Simulation summary

Compound  Case  Functional  Remark  Result
CH2Br + I⁺ dissociation channel of the isolated, rearranged CH2BrI⁺ ion  -  ωB97M-V//ωB97X-D3(BJ)  not checked against measurements  energy of dissociation at 0 K 2.93 eV
single oxygen vacancy near the interface between (100)-oriented orthorhombic Hf0.5Zr0.5O2 and the amorphous SiO2 beneath it  in orthorhombic Hf0.5Zr0.5O2, 0.4 Å from interface 2, at a mixed 1Hf/1Zr coordinated site  hybrid DFT (HSE06)  one site in one model  net spin magnetic moment in charge state +1 1 μB; smallest Hf-Zr spacing across the vacancy for defect charge +1 3.44 Å; maximum Hirshfeld spin moment on a single atom (Zr), charge state +1 0.38 μB
zinc-blende-type AlN alloyed with Zn and Hf at cation fractions of 25% and 25%, respectively  fully relaxed Al24Zn12Hf12N48 supercell, one special quasi-random structure  DFT (LDA)  not checked against measurements  a 4.519 Å
bare Si(001)-(2×1) surface with rebonded SB steps  reaction SiH3CH3(g) → SiH2CH3* + H* (dissociative adsorption) at the two atoms of the upper terrace's last dimer (bare Si and bare Si), 4.73 nm² simulation cell  transition-state theory on HSE06-D3(BJ)//r2SCAN+rVV10  r2SCAN+rVV10 missed its lab check on barriers; a structure isn't fully relaxed; the steps were kept buckled, though a level form with spins is lower in some methods  common logarithm of the rate constant in s⁻¹ for the adsorbed reactant to cross the barrier at 400 °C 10.6; common logarithm of the rate constant in s⁻¹ for the adsorbed reactant to cross the barrier at 600 °C 10.9; common logarithm of the rate constant in s⁻¹ for the adsorbed reactant to cross the barrier at 800 °C 11.2; common logarithm of the rate constant in s⁻¹ for the adsorbed reactant to cross the barrier at 1000 °C 11.3
monoclinic HfO2  point defect Ni_Hf, charge 0, spin 1, about C1 symmetry, nucleus: Ni with 6 O at 1.86 to 2.18 Å, part of the defect and with the most spin  hybrid DFT (HSE06)  transition-metal guests' couplings missed their lab check; the ground state is unsure; much of the isotropic part may be the PAW potential's error; the orbital term is left out, and may be large  nickel-61 hyperfine coupling tensor eigenvalue closest to zero -45.6 MHz; intermediate-magnitude principal value of the ⁶¹Ni hyperfine tensor 50.8 MHz; largest-magnitude principal value of the ⁶¹Ni hyperfine tensor 61.3 MHz; core-electron contribution to the isotropic hyperfine constant A_iso of nickel-61 51.5 MHz
unsupported 8-cation-layer (011) slab cleaved from ferroelectric o-Hf0.5Zr0.5O2 (Pca21)  polar axis c, Hf and Zr in alternate planes, at -3% biaxial strain, with 1 × (OH⁻ added on the positive face and H⁺ added on the negative face) per 35 Å² cell  HSE06 on r2SCAN+rVV10 geometries  this method missed its lab check; sensitive to the arrangement of H; the k-mesh can miss a band edge  bulk-referenced ionization potential of the positively polarized surface 7.97 eV; ionization energy from the bulk VBM at the negative polar surface 6.88 eV
monoclinic HfO2, space group P21/c, with Gd on 12.5% and Ta on 12.5% of cation sites  fully relaxed Hf24Gd4Ta4O64 supercell, one special quasi-random structure  DFT (LDA)  -  εr^S (static, mean) 18.7; minimum principal value of the static relative permittivity tensor at fixed strain 15.0; intermediate principal static dielectric constant (strain-clamped) 19.5; highest principal static k value at fixed strain 21.6
bare monoclinic ZrO2(-111)  surface Zr atom (bonded to 6 O; 1.4 Å below the surface's top heavy atom; one of 9 alike)  r2SCAN ΔSCF on r2SCAN+rVV10 geometries  its lab check passed, but had no case like this; its calibration, in a metal, may not carry over; less sure for a transition metal in a compound  vacuum-referenced Zr 3d5/2 core-level binding energy calibrated against one experimental peak 186.75 eV